Relaxed structures from a DFT study of these cases:
- H2 adsorbed on amorphous SiO2 with 4.1 OH per nm², carrying the product of O-H* + Ru(EtCp)(NC4H4) → O-Ru(EtCp)* + pyrrole
- the reaction Ru(EtCp)* + H2 → RuH* + EtCpH on amorphous SiO2 with 4.1 OH per nm², carrying the product of O-H* + Ru(EtCp)(NC4H4) → O-Ru(EtCp)* + pyrrole
- the reaction Ru(EtCp)* + H2 → RuH(EtCp)* + H* (with that H on an atom that held the fragment) on amorphous SiO2 with 4.1 OH per nm², carrying the product of O-H* + Ru(EtCp)(NC4H4) → O-Ru(EtCp)* + pyrrole

They can include metastable forms and reference structures, such as a clean host or a free molecule. Learned potentials proposed many of the starting structures, and made any amorphous part.

A slab (C7H22O60RuSi29), relaxed in r2SCAN+rVV10 with the first 34 atoms held:
119
Lattice="12.0481 0 0 -0.1842 12.0409 0 0 0 27.5" pbc="T T F"
H 6.495 8.504 6
H 1.397 2.37 6.221
H 5.891 4.253 6.189
H 11.44 11.547 6.236
O 0.269 11.59 6.618
O 0.771 2.226 6.933
O 8.161 3.645 7.092
H 10.634 4.226 7.212
Si 6.606 3.958 7.436
Si 6.571 8.685 7.449
Si 0.771 0.764 7.654
O 7.192 10.182 7.744
H 2.94 4.14 7.884
Si 9.444 3.98 8.027
O 5.941 2.668 8.148
O 7.549 7.546 8.092
O 5.076 8.57 8.086
O 2.237 0.405 8.21
O 6.488 5.182 8.481
O 9.145 0.083 8.704
O 11.695 0.874 8.784
O 9.067 5.368 8.81
O 3.884 10.753 8.875
O 9.703 2.679 8.951
Si 7.654 6.183 8.968
Si 7.948 10.878 9.001
Si 3.326 0.06 9.347
Si 10.2 1.178 9.301
Si 4.285 9.267 9.312
O 8.806 9.659 9.647
O 2.968 8.441 9.835
O 6.863 11.426 10.101
O 5.329 9.28 10.562
O 2.308 11.819 10.685
Si 3.027 4.297 9.33
O 3.025 5.892 9.463
O 4.468 1.165 9.662
Si 5.366 2.512 9.663
O 4.396 3.749 9.991
O 1.826 3.584 10.155
O 7.315 6.42 10.532
Si 2.848 7.02 10.575
O 6.547 2.605 10.779
O 10.366 1.103 10.9
Si 9.181 9.466 11.222
O 1.404 6.777 11.272
O 11.746 3.293 11.531
O 10.657 10.005 11.529
O 4.127 7.036 11.588
O 9.057 3.196 11.737
Si 1.311 3.317 11.67
O 8.995 7.951 11.716
Si 7.112 11.505 11.703
Si 10.467 2.385 11.896
Si 4.969 8.399 11.914
O 7.998 0.866 12.028
Si 7.633 2.439 11.969
Si 7.657 7.062 11.971
Si 1.993 0.279 12.135
O 8.148 10.347 12.108
O 1.952 1.915 12.227
O 0.315 11.793 12.371
O 6.41 7.985 12.496
O 1.716 4.576 12.642
Si 1.173 6.122 12.748
O 5.863 11.39 12.731
Si 11.4 10.596 12.837
O 4.005 9.272 12.87
O 7.93 6.004 13.149
O 11.718 6.132 13.347
O 2.741 11.613 13.267
O 10.729 1.869 13.393
O 0.205 9.35 13.411
O 7.122 2.787 13.459
O 1.96 7.194 13.699
O 10.333 11.272 13.885
Si 3.362 10.274 13.964
H 3.88 3.552 14.293
Si 1.149 8.449 14.382
Si 5.939 11.324 14.375
Si 10.31 0.75 14.478
H 8 10.438 14.485
Si 8.253 6.349 14.728
O 9.695 7.117 14.737
O 8.769 1.082 14.85
Si 7.396 1.97 14.856
Si 11.195 6.542 14.864
O 2.286 9.485 14.889
O 7.122 10.331 14.872
O 4.553 10.743 14.943
O 6.229 0.793 14.959
H 2.737 1.225 15.115
H 7.056 8.24 15.109
C 3.726 3.24 15.316
O 7.123 7.311 15.366
O 0.144 7.724 15.426
O 8.452 5.016 15.598
H 5.409 5.373 15.599
O 11.284 0.824 15.767
C 3.099 2.017 15.753
H 7.795 4.291 15.829
O 11.242 5.261 15.847
H 10.349 4.917 16.018
O 7.103 2.891 16.105
H 11.372 1.668 16.216
H 4.009 6.087 16.351
Ru 5.091 2.105 16.503
C 4.079 3.991 16.484
C 4.773 5.311 16.485
C 3.059 2.02 17.173
C 3.689 3.228 17.633
H 6.11 6.541 17.638
H 5.34 0.815 17.651
H 6.061 1.245 17.749
C 5.586 5.593 17.742
H 2.655 1.234 17.792
H 6.326 4.808 17.904
H 4.946 5.651 18.624
H 3.822 3.525 18.662

A slab (C7H20O60RuSi29), relaxed in r2SCAN+rVV10 with the first 34 atoms held:
117
Lattice="12.0481 0 0 -0.1842 12.0409 0 0 0 27.5" pbc="T T F"
H 6.495 8.504 6
H 1.397 2.37 6.221
H 5.891 4.253 6.189
H 11.44 11.547 6.236
O 0.269 11.59 6.618
O 0.771 2.226 6.933
O 8.161 3.645 7.092
H 10.634 4.226 7.212
Si 6.606 3.958 7.436
Si 6.571 8.685 7.449
Si 0.771 0.764 7.654
O 7.192 10.182 7.744
H 2.94 4.14 7.884
Si 9.444 3.98 8.027
O 5.941 2.668 8.148
O 7.549 7.546 8.092
O 5.076 8.57 8.086
O 2.237 0.405 8.21
O 6.488 5.182 8.481
O 9.145 0.083 8.704
O 11.695 0.874 8.784
O 9.067 5.368 8.81
O 3.884 10.753 8.875
O 9.703 2.679 8.951
Si 7.654 6.183 8.968
Si 7.948 10.878 9.001
Si 3.326 0.06 9.347
Si 10.2 1.178 9.301
Si 4.285 9.267 9.312
O 8.806 9.659 9.647
O 2.968 8.441 9.835
O 6.863 11.426 10.101
O 5.329 9.28 10.562
O 2.308 11.819 10.685
Si 3.031 4.302 9.329
O 3.04 5.897 9.458
O 4.47 1.163 9.661
Si 5.367 2.51 9.663
O 4.397 3.748 9.991
O 1.827 3.602 10.159
O 7.311 6.426 10.53
Si 2.851 7.02 10.574
O 6.546 2.601 10.782
O 10.365 1.1 10.9
Si 9.18 9.464 11.221
O 1.404 6.769 11.262
O 11.746 3.29 11.526
O 10.656 10.007 11.516
O 4.124 7.04 11.592
O 9.06 3.195 11.723
Si 1.31 3.325 11.67
O 8.992 7.95 11.72
Si 7.111 11.502 11.702
Si 10.468 2.383 11.893
Si 4.967 8.403 11.917
O 8 0.861 12.031
Si 7.641 2.436 11.964
Si 7.653 7.061 11.971
Si 1.995 0.287 12.135
O 8.146 10.343 12.109
O 1.955 1.923 12.222
O 0.311 11.809 12.355
O 6.408 7.985 12.502
O 1.698 4.579 12.655
Si 1.159 6.128 12.741
O 5.859 11.388 12.727
Si 11.405 10.603 12.817
O 4.002 9.277 12.872
O 7.922 5.989 13.136
O 11.697 6.154 13.326
O 2.734 11.619 13.27
O 10.721 1.872 13.394
O 0.221 9.362 13.38
O 7.157 2.782 13.464
O 1.945 7.199 13.693
O 10.338 11.269 13.871
Si 3.353 10.281 13.962
Si 1.14 8.458 14.371
H 7.975 10.389 14.449
Si 5.93 11.315 14.371
Si 10.331 0.74 14.476
Si 8.24 6.289 14.723
O 9.662 7.096 14.742
Si 7.424 1.946 14.847
H 2.834 2.851 14.824
Si 11.177 6.555 14.847
O 6.229 0.792 14.949
O 8.791 1.067 14.874
O 2.279 9.488 14.888
O 7.111 10.326 14.873
O 4.543 10.748 14.943
H 4.112 5.215 15.106
H 6.97 8.105 15.171
O 7.076 7.176 15.407
O 0.109 7.753 15.401
O 8.497 4.934 15.547
O 11.321 0.803 15.749
C 3.167 2.737 15.847
H 7.821 4.255 15.833
O 11.272 5.275 15.828
H 10.395 4.891 15.996
O 7.071 2.857 16.098
H 11.432 1.635 16.214
C 4.077 5.174 16.199
H 2.676 0.599 16.316
Ru 5.11 2.165 16.373
H 2.009 5.838 16.385
H 3.203 7.149 16.392
C 3.08 1.548 16.634
C 3.813 3.771 16.629
H 5.061 5.489 16.557
C 3.004 6.13 16.727
H 2.989 6.13 17.819
C 3.699 1.818 17.89
C 4.133 3.193 17.902
H 3.838 1.104 18.688
H 4.638 3.695 18.713

A slab (C7H22O60RuSi29), relaxed in r2SCAN+rVV10 with the first 34 atoms held:
119
Lattice="12.0481 0 0 -0.1842 12.0409 0 0 0 27.5" pbc="T T F"
H 6.495 8.504 6
H 1.397 2.37 6.221
H 5.891 4.253 6.189
H 11.44 11.547 6.236
O 0.269 11.59 6.618
O 0.771 2.226 6.933
O 8.161 3.645 7.092
H 10.634 4.226 7.212
Si 6.606 3.958 7.436
Si 6.571 8.685 7.449
Si 0.771 0.764 7.654
O 7.192 10.182 7.744
H 2.94 4.14 7.884
Si 9.444 3.98 8.027
O 5.941 2.668 8.148
O 7.549 7.546 8.092
O 5.076 8.57 8.086
O 2.237 0.405 8.21
O 6.488 5.182 8.481
O 9.145 0.083 8.704
O 11.695 0.874 8.784
O 9.067 5.368 8.81
O 3.884 10.753 8.875
O 9.703 2.679 8.951
Si 7.654 6.183 8.968
Si 7.948 10.878 9.001
Si 3.326 0.06 9.347
Si 10.2 1.178 9.301
Si 4.285 9.267 9.312
O 8.806 9.659 9.647
O 2.968 8.441 9.835
O 6.863 11.426 10.101
O 5.329 9.28 10.562
O 2.308 11.819 10.685
Si 3.019 4.301 9.33
O 3.037 5.896 9.461
O 4.474 1.162 9.662
Si 5.364 2.515 9.669
O 4.385 3.746 9.989
O 1.811 3.6 10.157
O 7.317 6.429 10.529
Si 2.853 7.021 10.575
O 6.525 2.626 10.814
O 10.329 1.086 10.905
Si 9.209 9.467 11.212
O 1.404 6.77 11.259
O 11.735 3.261 11.538
O 10.694 9.991 11.496
O 4.128 7.045 11.592
O 9.043 3.179 11.743
Si 1.302 3.318 11.672
O 9.003 7.959 11.718
Si 7.111 11.482 11.697
Si 10.451 2.364 11.908
Si 4.972 8.407 11.924
Si 7.61 2.455 12.007
Si 7.663 7.071 11.966
Si 1.997 0.284 12.135
O 7.909 0.867 12.092
O 8.201 10.373 12.099
O 1.959 1.92 12.22
O 0.311 11.814 12.366
O 6.42 7.992 12.498
O 1.687 4.579 12.646
Si 1.16 6.131 12.739
O 5.857 11.234 12.687
Si 11.411 10.596 12.813
O 4.016 9.254 12.914
O 7.94 5.997 13.128
O 2.741 11.593 13.248
O 11.7 6.155 13.33
O 10.696 1.848 13.408
O 0.226 9.364 13.392
O 7.177 2.832 13.53
O 1.945 7.213 13.679
O 10.32 11.242 13.85
Si 3.344 10.276 13.975
Si 5.969 11.228 14.325
H 3.747 3.58 14.393
Si 1.144 8.459 14.38
H 7.989 10.28 14.402
Si 10.308 0.703 14.48
Si 8.257 6.292 14.712
O 6.204 0.745 14.765
Si 7.382 1.865 14.833
O 9.678 7.09 14.753
O 8.763 1.016 14.869
Si 11.195 6.548 14.857
O 2.279 9.489 14.908
O 7.135 10.245 14.852
H 1.992 1.607 15.012
O 4.551 10.758 14.956
H 3.45 5.902 15.303
H 6.98 8.08 15.255
O 7.082 7.135 15.418
O 0.124 7.744 15.413
C 3.927 3.79 15.452
O 8.524 4.909 15.505
H 4.997 3.989 15.561
H 2.068 4.88 15.746
O 11.296 0.739 15.751
O 11.298 5.264 15.83
C 2.554 1.639 15.934
H 7.831 4.343 15.887
C 3.142 5.031 15.883
H 10.434 4.86 16.003
H 11.532 1.568 16.174
O 7.152 2.726 16.183
C 3.544 2.6 16.269
Ru 4.527 0.677 16.385
H 6.479 2.298 16.764
H 3.311 5.248 16.939
C 2.504 0.688 17.008
H 1.71 11.836 17.031
H 5.787 0.034 17.233
C 4.03 2.311 17.605
C 3.362 1.126 18.069
H 4.699 2.936 18.178
H 3.484 0.649 19.028

A slab (C7H22O60RuSi29), relaxed in r2SCAN+rVV10 with the first 34 atoms held:
119
Lattice="12.0481 0 0 -0.1842 12.0409 0 0 0 27.5" pbc="T T F"
H 6.495 8.504 6
H 1.397 2.37 6.221
H 5.891 4.253 6.189
H 11.44 11.547 6.236
O 0.269 11.59 6.618
O 0.771 2.226 6.933
O 8.161 3.645 7.092
H 10.634 4.226 7.212
Si 6.606 3.958 7.436
Si 6.571 8.685 7.449
Si 0.771 0.764 7.654
O 7.192 10.182 7.744
H 2.94 4.14 7.884
Si 9.444 3.98 8.027
O 5.941 2.668 8.148
O 7.549 7.546 8.092
O 5.076 8.57 8.086
O 2.237 0.405 8.21
O 6.488 5.182 8.481
O 9.145 0.083 8.704
O 11.695 0.874 8.784
O 9.067 5.368 8.81
O 3.884 10.753 8.875
O 9.703 2.679 8.951
Si 7.654 6.183 8.968
Si 7.948 10.878 9.001
Si 3.326 0.06 9.347
Si 10.2 1.178 9.301
Si 4.285 9.267 9.312
O 8.806 9.659 9.647
O 2.968 8.441 9.835
O 6.863 11.426 10.101
O 5.329 9.28 10.562
O 2.308 11.819 10.685
Si 3.023 4.296 9.331
O 3.012 5.892 9.466
O 4.466 1.167 9.661
Si 5.365 2.513 9.663
O 4.394 3.752 9.991
O 1.822 3.585 10.155
O 7.342 6.407 10.548
Si 2.842 7.022 10.577
O 6.547 2.612 10.775
O 10.379 1.104 10.899
Si 9.187 9.479 11.221
O 1.4 6.785 11.284
O 10.664 10.021 11.518
O 11.752 3.29 11.551
O 4.124 7.034 11.586
O 9.062 3.198 11.723
Si 1.318 3.316 11.674
O 9.012 7.963 11.724
Si 7.11 11.502 11.705
Si 10.468 2.382 11.899
Si 4.963 8.402 11.909
O 8.014 0.86 11.997
Si 7.642 2.429 11.957
Si 7.67 7.081 11.978
Si 2.009 0.286 12.14
O 8.147 10.344 12.104
O 1.968 1.919 12.224
O 0.33 11.801 12.377
O 6.405 7.985 12.48
O 1.721 4.577 12.643
O 5.86 11.399 12.73
Si 1.181 6.116 12.755
Si 11.412 10.603 12.827
O 3.995 9.264 12.867
H 5.335 4.679 13.181
O 7.947 6.087 13.22
O 2.764 11.625 13.266
O 10.703 1.868 13.402
O 7.138 2.769 13.442
O 11.719 6.107 13.365
O 0.213 9.346 13.388
O 1.949 7.193 13.714
O 10.357 11.264 13.89
Si 3.378 10.287 13.96
C 4.837 4.688 14.137
Si 1.154 8.468 14.377
Si 5.937 11.392 14.384
Si 10.288 0.736 14.475
H 4.301 2.535 14.47
H 8.05 10.78 14.746
O 8.729 0.989 14.812
C 4.264 3.561 14.806
Si 8.172 6.546 14.785
H 4.94 6.842 14.774
O 6.192 0.849 14.943
Si 7.387 1.956 14.86
Si 11.269 6.501 14.894
O 9.737 6.957 14.922
O 2.292 9.498 14.883
O 7.16 10.439 14.89
O 4.578 10.729 14.934
C 4.589 5.839 14.966
H 7.27 8.674 15.019
O 7.224 7.737 15.273
O 0.137 7.761 15.43
O 11.227 0.828 15.789
H 8.071 4.368 15.791
O 11.536 5.179 15.803
O 7.809 5.346 15.813
C 3.674 4.011 16.021
Ru 5.773 4.445 16.048
O 7.41 2.986 16.051
C 3.865 5.439 16.125
H 11.209 1.648 16.286
H 4.167 8.225 16.536
H 3.167 3.389 16.743
H 11.403 5.269 16.749
H 2.306 6.602 16.941
C 3.337 6.328 17.204
C 4.16 7.592 17.424
H 5.197 7.344 17.659
H 5.772 4.007 17.755
H 6.236 4.708 17.77
H 3.269 5.754 18.133
H 3.747 8.183 18.242

A slab (C7H22O60RuSi29), relaxed in r2SCAN+rVV10 with the first 34 atoms held:
119
Lattice="12.0481 0 0 -0.1842 12.0409 0 0 0 27.5" pbc="T T F"
H 6.495 8.504 6
H 1.397 2.37 6.221
H 5.891 4.253 6.189
H 11.44 11.547 6.236
O 0.269 11.59 6.618
O 0.771 2.226 6.933
O 8.161 3.645 7.092
H 10.634 4.226 7.212
Si 6.606 3.958 7.436
Si 6.571 8.685 7.449
Si 0.771 0.764 7.654
O 7.192 10.182 7.744
H 2.94 4.14 7.884
Si 9.444 3.98 8.027
O 5.941 2.668 8.148
O 7.549 7.546 8.092
O 5.076 8.57 8.086
O 2.237 0.405 8.21
O 6.488 5.182 8.481
O 9.145 0.083 8.704
O 11.695 0.874 8.784
O 9.067 5.368 8.81
O 3.884 10.753 8.875
O 9.703 2.679 8.951
Si 7.654 6.183 8.968
Si 7.948 10.878 9.001
Si 3.326 0.06 9.347
Si 10.2 1.178 9.301
Si 4.285 9.267 9.312
O 8.806 9.659 9.647
O 2.968 8.441 9.835
O 6.863 11.426 10.101
O 5.329 9.28 10.562
O 2.308 11.819 10.685
Si 3.026 4.3 9.331
O 3.035 5.895 9.459
O 4.469 1.163 9.659
Si 5.365 2.509 9.662
O 4.393 3.745 9.995
O 1.817 3.606 10.159
O 7.317 6.42 10.535
Si 2.851 7.02 10.573
O 6.545 2.594 10.777
O 10.361 1.101 10.902
Si 9.19 9.469 11.219
O 1.405 6.782 11.265
O 11.738 3.288 11.537
O 10.66 10.024 11.523
O 4.131 7.033 11.587
O 9.046 3.184 11.744
Si 1.303 3.329 11.673
O 9.004 7.953 11.711
Si 7.107 11.489 11.704
Si 10.46 2.378 11.905
Si 4.966 8.402 11.913
O 7.992 0.848 12.042
Si 7.626 2.42 11.972
Si 7.662 7.071 11.969
Si 2.003 0.292 12.138
O 8.151 10.336 12.106
O 1.959 1.928 12.216
O 0.322 11.813 12.381
O 6.406 7.98 12.499
O 1.69 4.59 12.649
Si 1.166 6.141 12.745
O 5.858 11.343 12.72
Si 11.391 10.624 12.835
O 3.986 9.266 12.858
O 7.941 6.017 13.153
O 11.709 6.176 13.343
O 2.766 11.637 13.263
O 10.714 1.869 13.405
O 7.092 2.769 13.449
H 5.417 4.741 13.386
O 0.194 9.375 13.406
O 1.953 7.221 13.69
O 10.314 11.295 13.877
H 4.264 2.381 14.036
Si 3.374 10.291 13.954
C 4.709 4.572 14.182
Si 1.151 8.484 14.37
Si 5.96 11.297 14.372
Si 10.277 0.763 14.498
C 4.113 3.33 14.527
H 8.011 10.386 14.452
Si 8.29 6.365 14.725
O 9.705 7.179 14.73
O 6.234 0.756 14.926
O 8.755 1.135 14.899
Si 7.33 1.949 14.862
Si 11.204 6.598 14.861
O 2.287 9.513 14.879
O 7.141 10.288 14.858
O 4.575 10.704 14.937
C 4.26 5.56 15.128
H 4.582 6.59 15.149
H 7.069 8.208 15.197
O 7.128 7.263 15.4
O 0.157 7.769 15.43
O 8.588 5.029 15.569
C 3.301 3.554 15.697
O 11.246 0.809 15.791
H 7.975 4.262 15.761
O 11.28 5.333 15.863
C 3.346 4.944 16.038
H 10.395 4.945 15.99
O 7.123 2.983 16.055
Ru 5.311 4.026 16.141
H 2.735 2.8 16.224
H 11.158 1.553 16.389
H 1.55 5.74 16.795
H 3.143 7.671 16.759
C 2.582 5.605 17.139
C 3.151 6.948 17.576
H 5.322 4.758 17.73
H 6.074 4.389 17.756
H 4.183 6.855 17.922
H 2.52 4.919 17.989
H 2.557 7.368 18.388

A slab (C7H20O60RuSi29), relaxed in r2SCAN+rVV10 with the first 34 atoms held:
117
Lattice="12.0481 0 0 -0.1842 12.0409 0 0 0 27.5" pbc="T T F"
H 6.495 8.504 6
H 1.397 2.37 6.221
H 5.891 4.253 6.189
H 11.44 11.547 6.236
O 0.269 11.59 6.618
O 0.771 2.226 6.933
O 8.161 3.645 7.092
H 10.634 4.226 7.212
Si 6.606 3.958 7.436
Si 6.571 8.685 7.449
Si 0.771 0.764 7.654
O 7.192 10.182 7.744
H 2.94 4.14 7.884
Si 9.444 3.98 8.027
O 5.941 2.668 8.148
O 7.549 7.546 8.092
O 5.076 8.57 8.086
O 2.237 0.405 8.21
O 6.488 5.182 8.481
O 9.145 0.083 8.704
O 11.695 0.874 8.784
O 9.067 5.368 8.81
O 3.884 10.753 8.875
O 9.703 2.679 8.951
Si 7.654 6.183 8.968
Si 7.948 10.878 9.001
Si 3.326 0.06 9.347
Si 10.2 1.178 9.301
Si 4.285 9.267 9.312
O 8.806 9.659 9.647
O 2.968 8.441 9.835
O 6.863 11.426 10.101
O 5.329 9.28 10.562
O 2.308 11.819 10.685
Si 3.026 4.296 9.329
O 3.021 5.89 9.47
O 4.47 1.164 9.662
Si 5.366 2.512 9.664
O 4.395 3.749 9.991
O 1.822 3.577 10.142
O 7.311 6.422 10.531
Si 2.843 7.023 10.576
O 6.542 2.605 10.788
O 10.359 1.096 10.9
Si 9.18 9.46 11.221
O 1.391 6.794 11.262
O 11.737 3.286 11.515
O 10.659 9.995 11.514
O 4.118 7.04 11.593
O 9.056 3.191 11.737
Si 1.302 3.317 11.655
O 8.988 7.948 11.721
Si 7.111 11.5 11.703
Si 10.465 2.377 11.894
Si 4.964 8.402 11.917
O 7.994 0.861 12.031
Si 7.634 2.435 11.971
Si 7.649 7.059 11.973
Si 1.993 0.285 12.134
O 8.149 10.344 12.109
O 1.944 1.921 12.222
O 0.312 11.796 12.35
O 6.404 7.983 12.501
O 1.689 4.587 12.617
Si 1.15 6.131 12.731
O 5.865 11.387 12.737
Si 11.41 10.589 12.814
O 4.001 9.28 12.871
O 7.919 5.991 13.143
O 11.693 6.151 13.326
O 2.732 11.619 13.272
O 10.734 1.86 13.39
O 0.224 9.348 13.378
O 7.144 2.769 13.474
O 1.944 7.186 13.696
O 10.349 11.255 13.871
Si 3.351 10.28 13.965
Si 1.144 8.449 14.373
Si 5.935 11.3 14.38
Si 10.341 0.727 14.47
H 4.086 5.853 14.452
H 7.976 10.368 14.458
H 2.945 3.644 14.598
Si 8.24 6.3 14.729
O 9.668 7.097 14.744
Si 11.18 6.549 14.85
O 8.8 1.048 14.856
Si 7.436 1.931 14.851
H 5.252 4.592 14.873
O 2.28 9.481 14.888
O 7.109 10.298 14.874
O 4.541 10.747 14.947
O 6.249 0.771 14.974
C 4.372 5.137 15.224
H 6.989 8.13 15.177
O 7.088 7.199 15.412
O 0.119 7.74 15.407
C 3.225 4.172 15.512
O 8.496 4.944 15.553
O 11.324 0.792 15.749
H 2.641 1.29 15.675
H 7.83 4.263 15.846
H 2.332 4.734 15.824
O 11.27 5.264 15.826
H 10.389 4.887 15.992
O 7.117 2.828 16.12
H 4.664 5.706 16.108
H 11.397 1.614 16.238
C 3.156 1.759 16.501
Ru 5.251 1.998 16.587
C 3.524 3.155 16.561
C 3.653 1.104 17.66
C 4.231 3.357 17.802
H 3.575 0.05 17.88
H 4.656 4.287 18.149
C 4.328 2.092 18.461
H 4.845 1.901 19.39

A slab (C7H20O60RuSi29), relaxed in r2SCAN+rVV10 with the first 34 atoms held:
117
Lattice="12.0481 0 0 -0.1842 12.0409 0 0 0 27.5" pbc="T T F"
H 6.495 8.504 6
H 1.397 2.37 6.221
H 5.891 4.253 6.189
H 11.44 11.547 6.236
O 0.269 11.59 6.618
O 0.771 2.226 6.933
O 8.161 3.645 7.092
H 10.634 4.226 7.212
Si 6.606 3.958 7.436
Si 6.571 8.685 7.449
Si 0.771 0.764 7.654
O 7.192 10.182 7.744
H 2.94 4.14 7.884
Si 9.444 3.98 8.027
O 5.941 2.668 8.148
O 7.549 7.546 8.092
O 5.076 8.57 8.086
O 2.237 0.405 8.21
O 6.488 5.182 8.481
O 9.145 0.083 8.704
O 11.695 0.874 8.784
O 9.067 5.368 8.81
O 3.884 10.753 8.875
O 9.703 2.679 8.951
Si 7.654 6.183 8.968
Si 7.948 10.878 9.001
Si 3.326 0.06 9.347
Si 10.2 1.178 9.301
Si 4.285 9.267 9.312
O 8.806 9.659 9.647
O 2.968 8.441 9.835
O 6.863 11.426 10.101
O 5.329 9.28 10.562
O 2.308 11.819 10.685
Si 3.021 4.295 9.33
O 3.016 5.891 9.464
O 4.467 1.166 9.66
Si 5.365 2.513 9.663
O 4.392 3.75 9.992
O 1.818 3.585 10.152
O 7.341 6.404 10.548
Si 2.841 7.021 10.573
O 6.545 2.612 10.777
O 10.377 1.104 10.9
Si 9.188 9.48 11.222
O 1.394 6.783 11.271
O 11.747 3.29 11.549
O 10.666 10.017 11.523
O 4.121 7.033 11.586
O 9.058 3.199 11.723
Si 1.313 3.316 11.67
O 9.01 7.963 11.721
Si 7.111 11.503 11.706
Si 10.463 2.382 11.899
Si 4.962 8.401 11.909
O 8.013 0.862 11.997
Si 7.638 2.431 11.961
Si 7.668 7.082 11.976
Si 2.009 0.285 12.14
O 8.148 10.346 12.103
O 1.963 1.92 12.221
O 0.331 11.798 12.377
O 6.403 7.983 12.479
O 1.716 4.581 12.634
Si 1.175 6.12 12.744
O 5.862 11.401 12.733
Si 11.412 10.601 12.831
O 3.996 9.267 12.865
H 4.836 4.733 13.224
O 7.955 6.095 13.223
O 2.764 11.625 13.266
O 10.697 1.871 13.403
O 7.139 2.768 13.449
O 11.714 6.117 13.357
O 0.209 9.346 13.402
O 1.949 7.199 13.696
O 10.357 11.265 13.891
Si 3.381 10.288 13.961
C 4.547 4.7 14.265
Si 1.163 8.466 14.378
Si 5.937 11.394 14.387
Si 10.288 0.736 14.476
H 4.159 2.508 14.622
O 8.727 0.981 14.814
Si 8.19 6.579 14.775
H 8.047 10.802 14.786
Si 7.388 1.953 14.868
Si 11.282 6.507 14.893
H 4.707 6.847 14.897
O 9.753 6.978 14.907
O 2.3 9.495 14.885
O 7.16 10.44 14.894
O 4.579 10.729 14.935
O 6.192 0.848 14.953
C 4.185 3.518 15.006
H 7.263 8.695 15.022
C 4.459 5.826 15.148
O 7.236 7.754 15.273
O 0.161 7.75 15.441
O 11.228 0.83 15.789
Ru 5.898 4.414 15.82
H 8.258 4.469 15.843
O 11.514 5.184 15.808
O 7.843 5.369 15.819
O 7.431 2.988 16.056
H 11.217 1.65 16.286
C 3.925 3.918 16.348
C 4.099 5.352 16.444
H 11.718 5.322 16.735
H 4.224 8.162 16.868
H 3.669 3.262 17.168
H 5.689 7.381 17.457
C 3.905 6.17 17.678
C 4.623 7.513 17.65
H 2.827 6.332 17.815
H 4.231 5.581 18.542
H 4.503 8.034 18.601

A slab (H12O60RuSi29), relaxed in r2SCAN+rVV10 with the first 34 atoms held:
102
Lattice="12.0481 0 0 -0.1842 12.0409 0 0 0 27.5" pbc="T T F"
H 6.495 8.504 6
H 1.397 2.37 6.221
H 5.891 4.253 6.189
H 11.44 11.547 6.236
O 0.269 11.59 6.618
O 0.771 2.226 6.933
O 8.161 3.645 7.092
H 10.634 4.226 7.212
Si 6.606 3.958 7.436
Si 6.571 8.685 7.449
Si 0.771 0.764 7.654
O 7.192 10.182 7.744
H 2.94 4.14 7.884
Si 9.444 3.98 8.027
O 5.941 2.668 8.148
O 7.549 7.546 8.092
O 5.076 8.57 8.086
O 2.237 0.405 8.21
O 6.488 5.182 8.481
O 9.145 0.083 8.704
O 11.695 0.874 8.784
O 9.067 5.368 8.81
O 3.884 10.753 8.875
O 9.703 2.679 8.951
Si 7.654 6.183 8.968
Si 7.948 10.878 9.001
Si 3.326 0.06 9.347
Si 10.2 1.178 9.301
Si 4.285 9.267 9.312
O 8.806 9.659 9.647
O 2.968 8.441 9.835
O 6.863 11.426 10.101
O 5.329 9.28 10.562
O 2.308 11.819 10.685
Si 3.02 4.299 9.329
O 3.023 5.895 9.462
O 4.472 1.164 9.662
Si 5.362 2.516 9.662
O 4.389 3.749 9.988
O 1.817 3.59 10.152
O 7.314 6.427 10.53
Si 2.848 7.021 10.576
O 6.542 2.623 10.783
O 10.356 1.097 10.901
Si 9.189 9.466 11.219
O 1.404 6.781 11.273
O 11.743 3.281 11.537
O 10.67 9.998 11.506
O 4.128 7.038 11.587
O 9.06 3.194 11.746
Si 1.31 3.317 11.669
O 8.994 7.955 11.722
Si 7.116 11.503 11.702
Si 10.467 2.373 11.903
Si 4.968 8.4 11.916
O 7.978 0.874 12.026
Si 7.631 2.449 11.966
Si 7.656 7.065 11.97
Si 2.001 0.282 12.138
O 8.165 10.357 12.107
O 1.954 1.916 12.218
O 0.321 11.793 12.363
O 6.411 7.987 12.501
O 1.704 4.576 12.64
Si 1.168 6.121 12.747
O 5.875 11.371 12.741
Si 11.418 10.582 12.814
O 4.007 9.274 12.874
O 7.93 5.992 13.132
O 11.707 6.142 13.336
O 2.748 11.614 13.267
O 10.724 1.846 13.398
O 0.227 9.336 13.373
O 7.132 2.792 13.47
O 1.956 7.184 13.705
O 10.349 11.24 13.868
Si 3.352 10.274 13.966
Si 1.148 8.444 14.375
Si 5.939 11.274 14.38
Si 10.31 0.708 14.466
H 7.986 10.364 14.472
Si 8.252 6.289 14.717
O 9.676 7.084 14.744
O 8.752 1.014 14.801
Si 7.415 1.931 14.826
O 6.195 0.779 14.932
Si 11.192 6.544 14.857
O 2.277 9.484 14.888
O 7.118 10.294 14.889
O 4.547 10.727 14.954
H 6.98 8.091 15.212
O 7.09 7.156 15.419
O 0.121 7.743 15.411
O 8.514 4.914 15.521
O 11.243 0.78 15.779
O 11.281 5.267 15.842
H 7.831 4.309 15.883
H 10.407 4.877 16.001
O 7.126 2.782 16.145
H 11.282 1.599 16.275
Ru 5.914 1.371 16.926
H 6.907 0.341 17.528
